PET-OMat-S (machine-learned potential) run on ordered BaHf0.5Zr0.5O3 (P4/mmm, no. 123), -1.6% (001) biaxial strain finished: cell volume per atom = 15 Å3/atom
DFT (PBEsol) run on C3SiW4 (Fmm2, no. 42) finished: cell volume per atom = 12 Å3/atom